Computed values

When a surface N atom (bonded to N and 2 Si; 4.0 Å below the adsorbate-free surface's top heavy atom) beside reacted XeF2 (split into Xe (with no bond to the surface) and 2 × F (on Si)) on Si3N4 (amorphous, 4.3 NH2 + 4.3 NH per nm²) (coverage = 0.86/nm2) is calculated with HSE06 ΔSCF on r2SCAN+rVV10 geometries (remark: its lab check passed, but had no case like this; one small patch, and a learned potential made the glass; the surface is metastable, as it has a lower form; other products may be lower), the BE(N 1s) relative to E_vac of the surface prior to adsorption (single-line experimental calibration) is 402.24 eV and the nitrogen 1s core-electron binding energy shift (ΔCEBE) from the same level in the substrate is 1.17 eV.

When an N atom (in C8H25MoN4; bonded to H, 2 C and Mo) of reacted Mo(NMe2)4 (turned into C8H25MoN4 (with H from the slab, on O)) on a-SiO2 (4.1 OH/nm²) (coverage = 0.69/nm2) is calculated with PBEsol ΔSCF on r2SCAN+rVV10 geometries (remark: its lab check passed, but had no case like this; one small patch, and a learned potential made the glass; the surface is metastable, as it has a lower form; other products may be lower), the BE(N 1s) relative to E_vac of the surface prior to adsorption (single-line experimental calibration) is 404.94 eV.